Simulation summary

r2SCAN run on Ca2AgAu3Al4 (space group P-4m2) finished: N(E_F) = 0.42 per eV per atom
r²SCAN+rVV10 run on Tl3YNp2Te6 (space group C2/m) finished: electron effective mass = 0.72 m0
r2SCAN run on YPtGa3 (space group I4mm) finished: E_f = -0.83 eV per atom
r²SCAN+rVV10 run on (NH3OH)3PO4 (space group R3c) finished: electron effective mass = 1.50 m0
r2SCAN run on Sr2Ca2Pt3 (space group R-3m) finished: compression modulus = 49 GPa
r²SCAN+U run on Be2MnF6 (space group C2/c) finished: effective valence band density of states (300 K) = 5.3e+20 cm⁻³, VB1–VB2 splitting in the spin channel of the VBM = 0.00 eV, E_VBM − E_VBM(opposite spin) = 2.77 eV
r2SCAN run on MgGa2 (space group Pbam) finished: E_f = -0.14 eV per atom [measured: MgGa2 (phase not stated): formation enthalpy = -27.72 kJ/mol, or -0.09575 eV/atom (derived from measured fusion and liquid mixing enthalpies, fusion and mixing calorimetry)]
r2SCAN run on Ca2PtAs2 (space group C2/m) finished: nearest-neighbour Pt–As distance = 2.46 Å, nearest-neighbour Ca–As distance = 2.92 Å
r2SCAN run on Ba8Ge2P (space group C2/m) finished: calculated E_g = 0.00 eV
r²SCAN+rVV10 run on Sb(CH3)(N3)2 (space group P-1) finished: hole mass m_h at 15 degrees from [101] = 1.1 m0, hole mass m_h at 10 degrees from [10−1] = 2.9 m0, hole effective mass at 10° from the normal to the ac plane = 6.0 m0
r2SCAN run on La2Au2Zn (space group P4/mbm) finished: average Bader charge of La = 1.52 e, average Bader charge of Au = -1.32 e, average Bader charge of Zn = -0.41 e
r2SCAN run on Cr2Rh3Ir3 (space group Pmmm), 193Ir Mössbauer spectrum finished: ⟨δ⟩ relative to Ir metal = 0.93 mm/s
r2SCAN run on Li2Hg2TeO6 (space group C2/m) finished: nearest-neighbour Te–O distance = 1.87 Å, nearest-neighbour Hg–O distance = 2.03 Å, nearest-neighbour Li–O distance = 2.06 Å
r2SCAN run on Y4AuGa3 (space group Pmm2) finished: total DOS at the Fermi energy calculated with SOC = 0.59 per eV per atom
r2SCAN run on CaNiGe2 (space group Cmcm) finished: N(E_F) = 0.42 per eV per atom
r²SCAN+U run on Sr2CrO4 (space group P21/c) finished: avg. Bader vol. (Sr) = 16.8 Å^3, avg. Bader vol. (Cr) = 8.3 Å^3, avg. Bader vol. (O) = 15.7 Å^3
r2SCAN run on Sr3YAg4 (space group P4/mmm) finished: Y 4d electron count per atom (filled states) = 2.2, mean energy of the filled yttrium 4d states measured from the Fermi level = -1.82 eV, Ag 4d electron count per atom (filled states) = 9.9, mean energy of the filled silver 4d states measured from the Fermi level = -5.02 eV
r²SCAN+rVV10 run on ZrTaSe4 (space group C2/m) finished: volume = 23.7 Å³ per atom
r2SCAN run on Y2Al2SnSi (space group Amm2) finished: reflectance (λ = 450 nm) = 52 %, reflectance (λ = 550 nm) = 54 %, reflectance (λ = 633 nm) = 54 %, reflectance (λ = 650 nm) = 54 %
r2SCAN run on Y2ScRu5B2 (space group P4/mbm) finished: nearest-neighbour Ru–B distance = 2.22 Å, nearest-neighbour Sc–Ru distance = 2.75 Å, nearest-neighbour Y–B distance = 2.77 Å
r2SCAN run on Rb2NaReO4 (space group I-4) finished: calculated E_g = 1.94 eV
r2SCAN run on FeGa5 (space group I4/mcm) (remark: metallic, and in good metals electrons carry most of the heat) finished: Pugh ratio (K/G) = 1.95, P-wave velocity V_P = 4.45 km s⁻¹, shear wave velocity = 2.46 km s⁻¹, average speed of sound = 2.74 km s⁻¹, Debye temperature T_D = 323 K, κ_min = 0.82 W/m-K
r²SCAN+rVV10 run on α-Tl2Te2O5 finished: Pugh ratio (K/G) = 1.71, P-wave velocity V_P = 2.37 km s⁻¹, shear wave velocity = 1.36 km s⁻¹, average speed of sound = 1.51 km s⁻¹, Debye temperature T_D = 171 K, κ_min = 0.41 W/m-K
r²SCAN+rVV10 run on C12H18BaN8O10 (space group C2) finished: compression modulus = 27 GPa
r2SCAN run on LaMnAl4 (space group Cmcm) finished: magnitude of e²qQ/h at the Mn site = 24.8 MHz, highest Mn NQR frequency = 7.42 MHz
HSE06 run on Na2Ca2F7 (space group P-4m2) finished: magnitude of the largest F magnetic moment within atomic spheres = 0.56 Bohr magnetons
r²SCAN+rVV10 run on Sr3SeS2 (space group P-3m1) finished: elastic constant C11 = 94.6 GPa, elastic constant C12 = 25.9 GPa, elastic constant C13 = 34.5 GPa, elastic constant C33 = 86.0 GPa, elastic constant C44 = 43.2 GPa, elastic constant C14 = 12.1 GPa
r2SCAN run on CaLa3Co8P8 (space group P4/mmm) finished: magnetic moment per atom = 0.14 μ_B/atom
r2SCAN run on SrCaPdSi3 (space group Fmmm) finished: free-carrier plasma frequency = 3.01 eV, RMS Fermi velocity = 4.58 ×10⁵ m/s, electrical resistivity times electron MFP = 26.9 ×10⁻¹⁶ Ω m², plasma frequency along the direction where it is lowest = 1.87 eV, plasma frequency along the direction where it is highest = 3.46 eV, product of bulk resistivity and mean free path (ρ_0λ) along the optimal axis = 21.5 ×10⁻¹⁶ Ω m²
r²SCAN+rVV10 run on CeU2Se6 (space group C2/m) finished: magnetic moment per atom = 0.00 μ_B/atom
r2SCAN run on Ni3Pd2Se8 (space group C2/m) finished: average Bader charge of Ni = 0.48 e, average Bader charge of Pd = 0.21 e, average Bader charge of Se = -0.23 e
r2SCAN run on La3GaGe (space group Pmmn) finished: La 5d electron count per atom (filled states) = 2.1, mean energy of the filled lanthanum 5d states measured from the Fermi level = -1.37 eV, La 4f electron count per atom (filled states) = 0.1, mean energy of the filled lanthanum 4f states measured from the Fermi level = -1.00 eV, Ga 4s electron count per atom (filled states) = 1.2, mean energy of the filled gallium 4s states measured from the Fermi level = -5.68 eV